Relaxed structures from a DFT study of the reaction O-NbF4* + H2O → O-NbF3(OH)* + HF (co-reactant's ligand exchange; following O-H* + NbF5 → O-NbF4* + HF; the grafted Nb is bonded to one O and one OH of the surface) on α-cristobalite SiO2(101) with 4.9 single silanols per nm²

They can include metastable forms, forms that only their symmetry keeps from distorting, and reference structures, such as a clean host or a free molecule. Many lattices were held, and may come from another functional. Learned potentials proposed many of the starting structures, and made any amorphous part.

A slab (4 F, 15 H, 1 Nb, 64 O and 32 Si atoms), relaxed in r2SCAN+rVV10 with the first 40 atoms held:
116
Lattice="12.8567 0 0 -2.0524 12.6918 0 0 0 22.5" pbc="T T F"
H 7.08 2.814 6
H 3.353 5.987 6
H -0.375 9.16 6
H 8.755 12.333 6
H 1.73 0.184 6.474
H 10.859 3.357 6.474
H 7.132 6.53 6.474
H 3.405 9.703 6.474
O 5.86 1.102 7.332
O 2.133 4.275 7.332
O 11.262 7.448 7.332
O 7.535 10.621 7.332
Si 6.589 2.542 7.355
Si 2.862 5.715 7.355
Si -0.866 8.888 7.355
Si 8.264 12.061 7.355
Si 2.254 0.295 7.843
O 9.267 0.518 7.774
Si 11.383 3.467 7.843
O 5.539 3.691 7.774
Si 7.656 6.64 7.843
O 1.812 6.864 7.774
Si 3.929 9.813 7.843
O 10.941 10.037 7.774
O 0 2.816 7.898
O 9.129 5.989 7.898
O 5.402 9.162 7.898
O 1.675 12.335 7.898
Si 5.232 0.017 8.345
O 2.383 1.84 8.29
Si 1.505 3.19 8.345
O 11.512 5.013 8.29
Si 10.634 6.363 8.345
O 7.785 8.186 8.29
Si 6.907 9.536 8.345
O 4.058 11.358 8.29
O 7.806 2.577 8.414
O 4.078 5.75 8.414
O 0.351 8.923 8.414
O 9.481 12.096 8.414
Si 1.649 8.062 8.847
Si 9.107 1.72 8.852
O 10.409 2.675 8.866
Si 5.377 4.891 8.851
O 6.679 5.848 8.865
O 2.95 9.023 8.867
Si 10.785 11.238 8.853
O -0.773 12.198 8.864
O 5.238 0.676 9.82
O 1.534 3.85 9.813
O 10.632 7.009 9.824
O 6.91 10.169 9.833
O 5.179 4.291 10.336
O 1.443 7.447 10.324
O 8.932 1.138 10.354
O 10.64 10.661 10.356
O 0.08 2.2 11.229
Si 4.571 0.459 11.266
Si 0.86 3.62 11.255
O 9.206 5.382 11.3
Si 9.989 6.8 11.29
O 5.468 8.532 11.299
Si 6.278 9.928 11.296
O 1.752 11.724 11.263
O 3.568 1.659 11.635
O -0.16 4.825 11.584
O 8.988 8.02 11.632
O 5.255 11.147 11.639
Si 1.956 7.653 11.844
Si 9.442 1.378 11.876
Si 5.691 4.515 11.857
Si -1.741 10.899 11.888
O 10.904 0.754 12.135
O 7.152 3.867 12.07
O 3.422 7.02 12.059
O 9.549 2.941 12.235
O 5.839 6.085 12.191
O 2.104 9.235 12.157
O -0.272 10.278 12.178
O -1.607 12.473 12.225
Si 1.292 10.609 12.343
O 5.76 0.465 12.371
Si 12.453 1.147 12.369
O 2.021 3.651 12.378
Si 8.676 4.298 12.389
O 11.179 6.827 12.384
Si 4.957 7.422 12.375
O 7.446 9.976 12.408
Si -0.379 5.939 12.747
Si 5.044 12.336 12.7
O 8.386 0.59 12.84
Si 3.342 2.807 12.771
O 4.637 3.772 12.835
O 0.91 6.92 12.833
Si 8.792 9.145 12.794
O 10.051 10.158 12.84
O -0.176 1.819 13.834
O 1.71 11.19 13.817
O 8.777 4.901 13.886
O 5.221 7.956 13.877
H 0.729 1.786 14.18
O 2.965 2.156 14.204
H 9.653 5.114 14.231
O -0.72 5.219 14.161
O 4.687 11.674 14.194
H -0.374 4.332 14.314
O 8.662 8.505 14.268
H 4.52 8.429 14.351
H 7.881 7.974 14.458
H 3.626 1.639 14.688
H 5.427 11.461 14.779
F 3.257 9.435 15.061
F 4.731 0.442 15.438
Nb 2.749 11.239 15.407
F 1.404 10.929 16.612
F 4.154 11.259 16.664

A slab (4 F, 15 H, 1 Nb, 64 O and 32 Si atoms), relaxed in r2SCAN+rVV10 with the first 40 atoms held:
116
Lattice="12.8567 0 0 -2.0524 12.6918 0 0 0 22.5" pbc="T T F"
H 7.08 2.814 6
H 3.353 5.987 6
H -0.375 9.16 6
H 8.755 12.333 6
H 1.73 0.184 6.474
H 10.859 3.357 6.474
H 7.132 6.53 6.474
H 3.405 9.703 6.474
O 5.86 1.102 7.332
O 2.133 4.275 7.332
O 11.262 7.448 7.332
O 7.535 10.621 7.332
Si 6.589 2.542 7.355
Si 2.862 5.715 7.355
Si -0.866 8.888 7.355
Si 8.264 12.061 7.355
Si 2.254 0.295 7.843
O 9.267 0.518 7.774
Si 11.383 3.467 7.843
O 5.539 3.691 7.774
Si 7.656 6.64 7.843
O 1.812 6.864 7.774
Si 3.929 9.813 7.843
O 10.941 10.037 7.774
O 0 2.816 7.898
O 9.129 5.989 7.898
O 5.402 9.162 7.898
O 1.675 12.335 7.898
Si 5.232 0.017 8.345
O 2.383 1.84 8.29
Si 1.505 3.19 8.345
O 11.512 5.013 8.29
Si 10.634 6.363 8.345
O 7.785 8.186 8.29
Si 6.907 9.536 8.345
O 4.058 11.358 8.29
O 7.806 2.577 8.414
O 4.078 5.75 8.414
O 0.351 8.923 8.414
O 9.481 12.096 8.414
Si 9.105 1.719 8.859
O 10.408 2.674 8.868
Si 5.379 4.894 8.854
O 6.682 5.849 8.864
Si 1.651 8.063 8.852
O 2.95 9.024 8.864
Si 10.781 11.238 8.855
O -0.774 12.195 8.865
O 5.219 0.662 9.826
O 1.514 3.832 9.822
O 10.651 7.004 9.823
O 6.945 10.2 9.812
O 1.47 7.463 10.341
O 8.909 1.154 10.366
O 5.193 4.339 10.36
O 10.599 10.66 10.355
O 0.036 2.191 11.249
O 9.205 5.338 11.247
O 5.446 8.533 11.171
Si 6.249 9.937 11.234
Si 4.537 0.469 11.273
Si 0.824 3.609 11.259
Si 9.975 6.765 11.264
O 1.664 11.764 11.284
O 3.572 1.709 11.62
O -0.19 4.828 11.57
O 8.946 7.972 11.58
O 5.218 11.143 11.555
Si 9.367 1.353 11.912
Si 5.655 4.581 11.896
Si 1.928 7.711 11.877
Si 11.043 10.88 11.9
O 10.842 0.762 12.172
O 7.117 3.958 12.163
O 3.406 7.13 12.16
O 2.033 9.292 12.181
O -0.346 10.273 12.19
O 9.459 2.914 12.306
O 5.791 6.15 12.255
O -1.7 12.45 12.259
O 5.728 0.453 12.374
Si 12.394 1.144 12.394
O 1.975 3.652 12.391
Si 8.668 4.319 12.4
O 11.132 6.811 12.394
Si 4.954 7.525 12.353
O 7.389 9.956 12.379
Si 1.206 10.659 12.382
Si -0.403 5.94 12.735
Si 8.712 9.088 12.735
Si 4.975 12.261 12.692
O 8.314 0.529 12.846
Si 3.316 2.832 12.773
O 4.584 3.834 12.846
O 0.872 6.935 12.825
O 9.975 10.094 12.83
O 8.909 5.027 13.848
O 5.233 8.284 13.771
O 1.568 11.255 13.849
O -0.215 1.823 13.853
O -0.753 5.209 14.147
H 6.126 8.184 14.135
O 8.352 8.356 14.143
H 4.934 10.504 14.114
O 4.58 11.413 14.076
H 0.69 1.773 14.197
O 2.96 2.163 14.201
H 9.813 4.976 14.194
H -0.339 4.359 14.333
H 8.711 7.474 14.297
H 3.65 1.648 14.651
F 4.905 0.54 15.189
F 3.046 9.534 15.228
Nb 2.656 11.349 15.433
F 1.246 11.327 16.611
F 3.979 11.425 16.754

A slab (4 F, 15 H, 1 Nb, 64 O and 32 Si atoms), relaxed in r2SCAN+rVV10 with the first 40 atoms held:
116
Lattice="12.8567 0 0 -2.0524 12.6918 0 0 0 22.5" pbc="T T F"
H 7.08 2.814 6
H 3.353 5.987 6
H -0.375 9.16 6
H 8.755 12.333 6
H 1.73 0.184 6.474
H 10.859 3.357 6.474
H 7.132 6.53 6.474
H 3.405 9.703 6.474
O 5.86 1.102 7.332
O 2.133 4.275 7.332
O 11.262 7.448 7.332
O 7.535 10.621 7.332
Si 6.589 2.542 7.355
Si 2.862 5.715 7.355
Si -0.866 8.888 7.355
Si 8.264 12.061 7.355
Si 2.254 0.294 7.843
O 9.266 0.518 7.774
Si 11.383 3.467 7.843
O 5.539 3.691 7.774
Si 7.656 6.64 7.843
O 1.812 6.864 7.774
Si 3.929 9.813 7.843
O 10.942 10.037 7.774
O 0 2.816 7.898
O 9.129 5.989 7.898
O 5.402 9.162 7.898
O 1.675 12.335 7.898
Si 5.232 0.017 8.345
O 2.383 1.84 8.29
Si 1.505 3.19 8.345
O 11.512 5.013 8.29
Si 10.634 6.363 8.345
O 7.785 8.186 8.29
Si 6.907 9.536 8.345
O 4.058 11.358 8.29
O 7.806 2.577 8.414
O 4.078 5.75 8.414
O 0.351 8.923 8.414
O 9.48 12.096 8.414
Si 9.105 1.717 8.859
O 10.408 2.673 8.868
Si 5.379 4.894 8.854
O 6.682 5.849 8.864
Si 1.652 8.064 8.851
O 2.951 9.025 8.864
Si 10.781 11.237 8.853
O -0.775 12.195 8.865
O 5.224 0.669 9.823
O 1.507 3.831 9.825
O 10.645 7.005 9.825
O 6.944 10.206 9.809
O 1.478 7.466 10.342
O 10.6 10.649 10.348
O 8.911 1.141 10.362
O 5.196 4.335 10.358
O 5.453 8.539 11.173
Si 6.249 9.947 11.232
Si 4.539 0.48 11.269
O 0.02 2.214 11.271
Si 0.821 3.624 11.267
O 9.199 5.351 11.266
Si 9.972 6.776 11.27
O 1.662 11.778 11.275
O 3.574 1.721 11.615
O -0.177 4.855 11.582
O 8.951 7.988 11.591
O 5.215 11.15 11.554
Si 9.373 1.348 11.905
Si 5.662 4.579 11.893
Si 1.943 7.726 11.873
Si 11.054 10.885 11.887
O 10.844 0.749 12.172
O 7.121 3.954 12.166
O 5.799 6.15 12.244
O 3.416 7.139 12.164
O 2.052 9.31 12.164
O -0.338 10.272 12.179
O -1.683 12.458 12.22
O 9.469 2.912 12.281
O 5.727 0.461 12.374
Si 12.394 1.14 12.396
O 1.978 3.662 12.396
Si 8.673 4.312 12.405
O 11.133 6.827 12.397
Si 4.967 7.526 12.354
O 7.392 9.976 12.374
Si 1.212 10.668 12.37
Si -0.393 5.972 12.741
Si 8.717 9.115 12.735
Si 4.976 12.27 12.69
O 8.315 0.536 12.844
Si 3.319 2.839 12.772
O 4.588 3.84 12.846
O 0.88 6.967 12.828
O 9.985 10.114 12.828
O 5.253 8.277 13.774
O 1.571 11.263 13.838
O -0.216 1.773 13.872
O 8.916 4.983 13.867
H 6.151 8.183 14.128
H 4.945 10.52 14.122
O 4.582 11.425 14.078
H 0.694 1.741 14.204
O 2.969 2.166 14.199
H 9.822 4.935 14.207
O -0.745 5.267 14.165
O 8.34 8.412 14.154
H 8.789 7.595 14.398
H -0.217 4.516 14.453
H 3.661 1.649 14.644
F 4.905 0.542 15.194
F 3.052 9.537 15.21
Nb 2.656 11.349 15.424
F 1.242 11.317 16.598
F 3.972 11.418 16.755

A slab (4 F, 15 H, 1 Nb, 64 O and 32 Si atoms), relaxed in r2SCAN+rVV10 with the first 40 atoms held:
116
Lattice="12.8567 0 0 -2.0524 12.6918 0 0 0 25" pbc="T T F"
H 7.08 2.814 6
H 3.353 5.987 6
H -0.375 9.16 6
H 8.755 12.333 6
H 1.73 0.184 6.474
H 10.859 3.357 6.474
H 7.132 6.53 6.474
H 3.405 9.703 6.474
O 5.86 1.102 7.332
O 2.133 4.275 7.332
O 11.262 7.448 7.332
O 7.535 10.621 7.332
Si 6.589 2.542 7.355
Si 2.862 5.715 7.355
Si -0.866 8.888 7.355
Si 8.264 12.061 7.355
Si 2.254 0.295 7.843
O 9.267 0.518 7.774
Si 11.383 3.467 7.843
O 5.539 3.691 7.774
Si 7.656 6.64 7.843
O 1.812 6.864 7.774
Si 3.929 9.813 7.843
O 10.941 10.037 7.774
O 0 2.816 7.898
O 9.129 5.989 7.898
O 5.402 9.162 7.898
O 1.675 12.335 7.898
Si 5.232 0.017 8.345
O 2.383 1.84 8.29
Si 1.505 3.19 8.345
O 11.512 5.013 8.29
Si 10.634 6.363 8.345
O 7.785 8.186 8.29
Si 6.907 9.536 8.345
O 4.058 11.358 8.29
O 7.806 2.577 8.414
O 4.078 5.75 8.414
O 0.351 8.923 8.414
O 9.481 12.096 8.414
Si 1.649 8.062 8.847
Si 9.107 1.721 8.852
O 10.408 2.675 8.866
Si 5.377 4.891 8.85
O 6.679 5.848 8.865
O 2.951 9.023 8.868
Si 10.785 11.239 8.853
O -0.773 12.198 8.864
O 5.237 0.675 9.82
O 1.534 3.851 9.812
O 10.631 7.009 9.825
O 6.91 10.17 9.832
O 5.178 4.291 10.335
O 1.441 7.448 10.324
O 8.932 1.139 10.355
O 10.641 10.661 10.356
O 0.079 2.201 11.225
Si 4.569 0.459 11.266
Si 0.858 3.621 11.253
O 9.202 5.384 11.3
Si 9.988 6.801 11.291
O 5.467 8.533 11.299
Si 6.277 9.93 11.296
O 1.749 11.724 11.264
O 3.565 1.66 11.634
O -0.161 4.826 11.58
O 8.989 8.023 11.635
O 5.253 11.148 11.638
Si 1.954 7.655 11.844
Si 9.441 1.381 11.876
Si 5.689 4.516 11.857
Si -1.742 10.902 11.889
O 10.903 0.757 12.136
O 7.15 3.868 12.07
O 3.42 7.023 12.058
O 9.547 2.944 12.236
O 5.836 6.085 12.19
O 2.101 9.236 12.159
O -0.274 10.281 12.182
O -1.609 12.476 12.224
Si 1.291 10.611 12.345
O 5.758 0.466 12.37
Si 12.452 1.15 12.367
O 2.019 3.651 12.377
Si 8.673 4.3 12.389
O 11.177 6.825 12.386
Si 4.956 7.423 12.374
O 7.444 9.978 12.408
Si -0.379 5.937 12.746
Si 5.043 12.338 12.699
O 8.384 0.593 12.839
Si 3.34 2.808 12.77
O 4.635 3.772 12.834
O 0.908 6.921 12.832
Si 8.79 9.148 12.795
O 10.05 10.161 12.841
O -0.175 1.825 13.831
O 1.713 11.191 13.819
O 8.772 4.901 13.887
O 5.219 7.958 13.876
H 0.73 1.79 14.177
O 2.962 2.156 14.203
H 9.647 5.113 14.236
O -0.716 5.213 14.159
O 4.686 11.676 14.193
H -0.371 4.326 14.311
O 8.655 8.511 14.27
H 4.518 8.429 14.351
H 7.872 7.982 14.456
H 3.625 1.644 14.69
H 5.424 11.474 14.783
F 3.26 9.44 15.069
F 4.729 0.448 15.443
Nb 2.749 11.244 15.409
F 1.406 10.933 16.616
F 4.157 11.272 16.663

A slab (4 F, 17 H, 1 Nb, 65 O and 32 Si atoms), relaxed in r2SCAN+rVV10 with the first 40 atoms held:
119
Lattice="12.8567 0 0 -2.0524 12.6918 0 0 0 25" pbc="T T F"
H 7.08 2.814 6
H 3.353 5.987 6
H -0.375 9.16 6
H 8.755 12.333 6
H 1.73 0.184 6.474
H 10.859 3.357 6.474
H 7.132 6.53 6.474
H 3.405 9.703 6.474
O 5.86 1.102 7.332
O 2.133 4.275 7.332
O 11.262 7.448 7.332
O 7.535 10.621 7.332
Si 6.589 2.542 7.355
Si 2.862 5.715 7.355
Si -0.866 8.888 7.355
Si 8.264 12.061 7.355
Si 2.254 0.295 7.843
O 9.267 0.518 7.774
Si 11.383 3.467 7.843
O 5.539 3.691 7.774
Si 7.656 6.64 7.843
O 1.812 6.864 7.774
Si 3.929 9.813 7.843
O 10.941 10.037 7.774
O 0 2.816 7.898
O 9.129 5.989 7.898
O 5.402 9.162 7.898
O 1.675 12.335 7.898
Si 5.232 0.017 8.345
O 2.383 1.84 8.29
Si 1.505 3.19 8.345
O 11.512 5.013 8.29
Si 10.634 6.363 8.345
O 7.785 8.186 8.29
Si 6.907 9.536 8.345
O 4.058 11.358 8.29
O 7.806 2.577 8.414
O 4.078 5.75 8.414
O 0.351 8.923 8.414
O 9.481 12.096 8.414
Si 9.11 1.721 8.847
Si 1.645 8.063 8.847
Si 10.779 11.239 8.846
O 10.41 2.677 8.865
Si 5.378 4.891 8.854
O 6.68 5.849 8.865
O 2.952 9.018 8.87
O -0.769 12.188 8.868
O 5.252 0.638 9.834
O 1.572 3.836 9.819
O 10.667 7.013 9.82
O 6.895 10.154 9.845
O 8.951 1.128 10.341
O 5.197 4.307 10.35
O 1.399 7.472 10.328
O 10.557 10.664 10.336
O 0.246 2.068 11.208
O 9.295 5.302 11.235
Si 4.684 0.372 11.316
Si 0.955 3.522 11.272
Si 10.06 6.727 11.286
O 5.566 8.455 11.338
Si 6.353 9.868 11.341
O 1.937 11.6 11.353
O -0.116 4.67 11.637
O 3.624 1.518 11.711
O 9.036 7.904 11.685
Si 9.533 1.342 11.84
Si 1.974 7.574 11.833
Si -1.703 10.808 11.831
O 5.329 11.043 11.803
Si 5.747 4.468 11.868
O 3.453 6.938 11.894
O -0.227 10.145 11.882
O 11.001 0.703 12.019
O 7.225 3.841 12.019
O 9.644 2.901 12.225
Si 12.544 1.046 12.34
Si 8.754 4.247 12.344
O 5.853 6.023 12.296
O 2.133 9.125 12.293
Si 1.278 10.493 12.325
O -1.53 12.355 12.27
O 5.913 0.462 12.366
O 2.126 3.562 12.387
O 11.26 6.726 12.368
Si 4.946 7.355 12.36
O 7.567 9.905 12.399
O 8.517 0.566 12.828
Si 3.431 2.706 12.805
O 4.738 3.655 12.837
Si -0.323 5.818 12.765
O 0.987 6.773 12.829
Si 8.883 9.056 12.82
O 10.171 10.033 12.84
Si 5.171 12.307 12.786
O -0.149 1.741 13.804
O 8.85 4.888 13.83
O 1.305 11.073 13.848
O 4.987 7.916 13.882
H 0.705 1.629 14.242
H 9.731 5.031 14.199
O -0.687 5.129 14.189
H 4.232 8.428 14.199
O 3.08 2.098 14.267
H -0.372 4.23 14.339
O 8.756 8.455 14.311
O 4.902 11.77 14.321
H 8.08 7.793 14.482
H 3.73 1.549 14.727
H 4.043 10.557 14.855
H 4.422 12.422 14.859
O 3.364 9.959 15.302
F 2.614 12.679 15.526
Nb 1.448 11.123 15.728
F 0.69 9.435 15.913
F -0.027 12.151 16.145
H 3.745 9.711 16.157
F 2.223 10.924 17.437

A slab (4 F, 17 H, 1 Nb, 65 O and 32 Si atoms), relaxed in r2SCAN+rVV10 with the first 40 atoms held:
119
Lattice="12.8567 0 0 -2.0524 12.6918 0 0 0 25" pbc="T T F"
H 7.08 2.814 6
H 3.353 5.987 6
H -0.375 9.16 6
H 8.755 12.333 6
H 1.73 0.184 6.474
H 10.859 3.357 6.474
H 7.132 6.53 6.474
H 3.405 9.703 6.474
O 5.86 1.102 7.332
O 2.133 4.275 7.332
O 11.262 7.448 7.332
O 7.535 10.621 7.332
Si 6.589 2.542 7.355
Si 2.862 5.715 7.355
Si -0.866 8.888 7.355
Si 8.264 12.061 7.355
Si 2.254 0.295 7.843
O 9.267 0.518 7.774
Si 11.383 3.467 7.843
O 5.539 3.691 7.774
Si 7.656 6.64 7.843
O 1.812 6.864 7.774
Si 3.929 9.813 7.843
O 10.941 10.037 7.774
O 0 2.816 7.898
O 9.129 5.989 7.898
O 5.402 9.162 7.898
O 1.675 12.335 7.898
Si 5.232 0.017 8.345
O 2.383 1.84 8.29
Si 1.505 3.19 8.345
O 11.512 5.013 8.29
Si 10.634 6.363 8.345
O 7.785 8.186 8.29
Si 6.907 9.536 8.345
O 4.058 11.358 8.29
O 7.806 2.577 8.414
O 4.078 5.75 8.414
O 0.351 8.923 8.414
O 9.481 12.096 8.414
Si 1.642 8.061 8.844
Si 10.778 11.238 8.85
Si 9.11 1.722 8.85
O 10.411 2.676 8.867
Si 5.378 4.896 8.868
O 6.685 5.844 8.864
O 2.952 9.013 8.871
O -0.771 12.189 8.866
O 1.537 3.846 9.813
O 10.662 7.01 9.819
O 6.984 10.14 9.836
O 5.245 0.618 9.854
O 1.364 7.447 10.309
O 10.552 10.668 10.34
O 8.935 1.151 10.354
O 5.19 4.397 10.4
O 0.18 2.094 11.207
O 9.255 5.295 11.216
O 5.551 8.415 11.22
Si 4.63 0.35 11.324
Si 0.9 3.544 11.258
Si 10.014 6.728 11.265
Si 6.34 9.827 11.274
O 1.79 11.629 11.301
O -0.168 4.697 11.626
O 8.98 7.909 11.631
O 5.299 11.034 11.583
O 3.638 1.547 11.741
Si 1.9 7.6 11.821
Si 9.454 1.351 11.877
O 3.381 6.971 11.922
Si 11.077 10.83 11.862
Si 5.663 4.567 11.95
O -0.316 10.16 11.997
O 10.933 0.758 12.097
O 7.149 3.973 12.141
O 2.061 9.158 12.22
O 9.504 2.903 12.304
Si 4.855 7.472 12.347
Si 1.214 10.525 12.337
O -1.615 12.383 12.28
O 5.827 0.308 12.428
Si 12.489 1.089 12.366
O 2.083 3.596 12.352
Si 8.704 4.305 12.383
O 11.188 6.739 12.374
O 7.453 9.851 12.44
O 5.725 6.111 12.454
Si 5.138 12.187 12.687
O 8.428 0.505 12.81
Si 3.368 2.734 12.819
Si -0.384 5.84 12.756
O 0.913 6.81 12.825
Si 8.808 9.021 12.806
O 10.039 10.067 12.827
O 4.657 3.707 12.882
O 4.823 8.374 13.709
O -0.155 1.804 13.812
O 8.92 5.024 13.827
O 1.387 11.087 13.845
H 5.074 10.406 14.095
O 4.992 11.38 14.144
H 0.744 1.774 14.177
H 9.825 5.029 14.175
O -0.755 5.149 14.18
H 3.987 8.495 14.2
O 2.896 2.154 14.254
H 8.526 7.383 14.3
O 8.685 8.333 14.257
H -0.405 4.266 14.352
H 3.34 1.475 14.778
H 4.107 11.744 14.984
O 2.815 9.432 15.398
F 3.331 12.095 15.634
Nb 1.527 10.89 15.742
F -0.086 10.003 15.891
F 0.921 12.661 16.062
H 3.183 9.096 16.226
F 1.978 10.623 17.55

A slab (4 F, 17 H, 1 Nb, 65 O and 32 Si atoms), relaxed in r2SCAN+rVV10 with the first 40 atoms held:
119
Lattice="12.8567 0 0 -2.0524 12.6918 0 0 0 25" pbc="T T F"
H 7.08 2.814 6
H 3.353 5.987 6
H -0.375 9.16 6
H 8.755 12.333 6
H 1.73 0.184 6.474
H 10.859 3.357 6.474
H 7.132 6.53 6.474
H 3.405 9.703 6.474
O 5.86 1.102 7.332
O 2.133 4.275 7.332
O 11.262 7.448 7.332
O 7.535 10.621 7.332
Si 6.589 2.542 7.355
Si 2.862 5.715 7.355
Si -0.866 8.888 7.355
Si 8.264 12.061 7.355
Si 2.254 0.295 7.843
O 9.267 0.518 7.774
Si 11.383 3.467 7.843
O 5.539 3.691 7.774
Si 7.656 6.64 7.843
O 1.812 6.864 7.774
Si 3.929 9.813 7.843
O 10.941 10.037 7.774
O 0 2.816 7.898
O 9.129 5.989 7.898
O 5.402 9.162 7.898
O 1.675 12.335 7.898
Si 5.232 0.017 8.345
O 2.383 1.84 8.29
Si 1.505 3.19 8.345
O 11.512 5.013 8.29
Si 10.634 6.363 8.345
O 7.785 8.186 8.29
Si 6.907 9.536 8.345
O 4.058 11.358 8.29
O 7.806 2.577 8.414
O 4.078 5.75 8.414
O 0.351 8.923 8.414
O 9.481 12.096 8.414
Si 1.648 8.062 8.846
Si 9.106 1.72 8.855
O 10.409 2.675 8.865
Si 5.378 4.892 8.851
O 6.68 5.85 8.865
O 2.952 9.019 8.869
Si 10.785 11.238 8.855
O -0.773 12.198 8.865
O 5.234 0.668 9.823
O 1.535 3.844 9.815
O 10.638 7.019 9.821
O 6.914 10.168 9.829
O 5.19 4.303 10.342
O 1.417 7.454 10.322
O 8.925 1.155 10.362
O 10.642 10.661 10.361
O 0.083 2.174 11.219
O 9.209 5.347 11.238
Si 4.574 0.449 11.274
Si 0.857 3.597 11.252
Si 9.988 6.768 11.273
O 5.463 8.541 11.305
Si 6.268 9.941 11.289
O 1.752 11.713 11.271
O 3.566 1.653 11.634
O -0.174 4.796 11.576
O 8.965 7.964 11.648
O 5.258 11.164 11.618
Si 1.935 7.647 11.841
Si 9.419 1.375 11.893
Si 5.68 4.535 11.87
Si -1.747 10.889 11.899
O 3.404 7.014 12.022
O 10.887 0.759 12.138
O 7.145 3.906 12.112
O 5.819 6.104 12.216
O 2.083 9.222 12.181
O -0.276 10.282 12.199
O 9.529 2.938 12.277
O -1.637 12.459 12.257
O 5.757 0.467 12.38
Si 12.436 1.142 12.372
O 2.01 3.635 12.382
Si 8.682 4.311 12.376
O 11.162 6.791 12.384
Si 4.926 7.438 12.376
O 7.454 9.988 12.386
Si 1.292 10.611 12.367
Si -0.388 5.907 12.74
Si 5.028 12.315 12.727
O 8.366 0.586 12.847
Si 3.339 2.798 12.771
O 4.623 3.779 12.833
O 0.895 6.894 12.826
Si 8.773 9.123 12.766
O 10.044 10.116 12.834
O -0.188 1.841 13.825
O 8.865 5.012 13.834
O 1.73 11.204 13.825
O 5.13 7.987 13.879
O -0.74 5.178 14.15
H 0.711 1.787 14.182
O 2.973 2.15 14.208
H 9.764 5.014 14.193
O 8.505 8.488 14.241
O 4.69 11.591 14.173
H -0.378 4.297 14.302
H 8.417 7.528 14.3
H 4.409 8.457 14.329
H 5.479 11.076 14.634
H 3.651 1.647 14.687
H 6.962 9.6 14.991
F 3.245 9.453 15.126
F 4.856 0.516 15.365
O 6.545 10.399 15.362
Nb 2.839 11.307 15.376
H 6.211 10.175 16.239
F 1.476 11.108 16.598
F 4.174 11.261 16.718

A slab (4 F, 17 H, 1 Nb, 65 O and 32 Si atoms), relaxed in r2SCAN+rVV10 with the first 40 atoms held:
119
Lattice="12.8567 0 0 -2.0524 12.6918 0 0 0 25" pbc="T T F"
H 7.08 2.814 6
H 3.353 5.987 6
H -0.375 9.16 6
H 8.755 12.333 6
H 1.73 0.184 6.474
H 10.859 3.357 6.474
H 7.132 6.53 6.474
H 3.405 9.703 6.474
O 5.86 1.102 7.332
O 2.133 4.275 7.332
O 11.262 7.448 7.332
O 7.535 10.621 7.332
Si 6.589 2.542 7.355
Si 2.862 5.715 7.355
Si -0.866 8.888 7.355
Si 8.264 12.061 7.355
Si 2.254 0.295 7.843
O 9.267 0.518 7.774
Si 11.383 3.467 7.843
O 5.539 3.691 7.774
Si 7.656 6.64 7.843
O 1.812 6.864 7.774
Si 3.929 9.813 7.843
O 10.941 10.037 7.774
O 0 2.816 7.898
O 9.129 5.989 7.898
O 5.402 9.162 7.898
O 1.675 12.335 7.898
Si 5.232 0.017 8.345
O 2.383 1.84 8.29
Si 1.505 3.19 8.345
O 11.512 5.013 8.29
Si 10.634 6.363 8.345
O 7.785 8.186 8.29
Si 6.907 9.536 8.345
O 4.058 11.358 8.29
O 7.806 2.577 8.414
O 4.078 5.75 8.414
O 0.351 8.923 8.414
O 9.481 12.096 8.414
Si 1.647 8.064 8.843
Si 9.106 1.718 8.855
O 10.407 2.674 8.865
Si 5.377 4.892 8.852
O 6.679 5.849 8.866
O 2.954 9.017 8.87
Si 10.787 11.24 8.851
O -0.772 12.199 8.863
O 5.246 0.672 9.822
O 1.544 3.852 9.811
O 10.63 6.992 9.835
O 6.919 10.16 9.835
O 5.173 4.312 10.344
O 1.4 7.464 10.32
O 8.929 1.127 10.352
O 10.651 10.661 10.353
O 0.083 2.181 11.198
Si 0.868 3.597 11.246
Si 4.598 0.429 11.274
O 9.233 5.362 11.345
Si 10.02 6.777 11.316
O 5.535 8.496 11.331
Si 6.308 9.917 11.305
O 1.802 11.68 11.253
O -0.152 4.797 11.584
O 5.262 11.109 11.65
O 3.57 1.608 11.651
O 9.034 8 11.685
Si 1.949 7.635 11.826
Si 9.439 1.347 11.878
Si 5.691 4.496 11.869
O 3.422 6.99 11.948
Si -1.715 10.905 11.88
O 7.155 3.852 12.048
O 10.911 0.73 12.114
O 9.545 2.909 12.247
O 2.116 9.202 12.2
O -0.248 10.276 12.164
O -1.582 12.478 12.221
Si 12.454 1.138 12.347
O 5.822 6.057 12.267
Si 1.317 10.593 12.349
O 5.784 0.447 12.378
O 2.028 3.612 12.37
Si 8.675 4.267 12.409
O 11.219 6.803 12.399
Si 4.932 7.392 12.352
O 7.483 9.986 12.406
Si 5.05 12.29 12.729
O 8.397 0.546 12.84
Si 3.345 2.769 12.773
O 4.643 3.729 12.833
Si -0.349 5.899 12.759
O 0.944 6.878 12.836
Si 8.823 9.15 12.808
O 10.078 10.173 12.836
O -0.182 1.836 13.804
O 1.731 11.209 13.81
O 8.729 4.827 13.92
O 4.986 7.981 13.875
H 0.716 1.788 14.165
O 2.965 2.138 14.215
O -0.658 5.171 14.174
H 4.154 8.323 14.248
O 4.691 11.593 14.193
H -0.411 4.242 14.267
H 9.564 5.154 14.274
O 8.628 8.465 14.254
H 5.407 10.994 14.613
H 3.644 1.654 14.708
H 5.94 9.085 14.839
H 8.113 8.972 14.896
F 3.177 9.445 15.138
O 6.297 9.887 15.289
F 4.861 0.515 15.378
Nb 2.797 11.312 15.382
H 5.938 9.872 16.187
F 1.418 11.142 16.585
F 4.132 11.215 16.724
